First-principles data

formula; space group; theory; computed minimum vertical band gap in the presence of SOC [eV]
C₇H₅N₄Tl; No. 15; r2SCAN+rVV10; 3.42